DFT results

Formula; Case; Method; Remark; Minimum S-Cu distance [angstrom]; net Bader charge of the S solute atom [e]; Expansion normal to the boundary relative to the clean boundary [angstrom]
S in fcc Cu (at the Σ3 (111)[1-10] coherent twin STGB); substituted for Cu, areal solute concentration 1.51 atoms/nm²; r2SCAN meta-GGA; the solute's site lies off the boundary plane; 2.52; -0.75; 0.03